DFT results

Task: estimate the r2SCAN molecular dynamics result for the recoil ejection of HfCl2 from the surface of rearranged form of bare monoclinic HfO2(001), then modified (added HCl: 5.7 per nm²) (single trajectory, E_recoil = 10.75 eV, HfCl₂ with its bridging ligands kicked collectively along the outward normal, 5 Hf–O + 1 Cl–Hf bonds to the surface, Hf depth 2.20 Å below the top atom, cell area 1.06 nm², 0 K, leaving fragment = kicked atoms + ligands still attached − any lost) (remark: may be off, as the trajectory didn't conserve energy well).
Answer: Δz(t = 19.3 fs) of the outgoing fragment 0.54 Å, Δz(t = 38.8 fs) of the outgoing fragment 1.01 Å, Δz(t = 62.8 fs) of the outgoing fragment 1.52 Å, Δz(t = 92.03 fs) of the outgoing fragment 2.01 Å, Δz(t = 130.54 fs) of the outgoing fragment 2.50 Å and Δz(t = 196.28 fs) of the outgoing fragment 3.00 Å

Q: What does r2SCAN molecular dynamics give for the recoil ejection of F from the surface of Si(100)-(2×1), with one H on each dimer atom, then modified (added HF: 3.4 per nm²) (kick along the outward normal to the F atom, which has 1 F-Si bond to the surface and is outermost, 1.18 nm² cell at 0 K, one trajectory after a recoil of 5.929 eV, the departing fragment being the kicked atoms with any ligands that hung on them, less any that have broken away) (remark: may be off, as the trajectory didn't conserve energy well)?
A: The Δz(t = 7.23 fs) of the outgoing fragment is 0.53 Å, the Δz(t = 15.85 fs) of the outgoing fragment is 1.04 Å, the Δz(t = 29.35 fs) of the outgoing fragment is 1.53 Å and the Δz(t = 113.35 fs) of the outgoing fragment is 2.00 Å.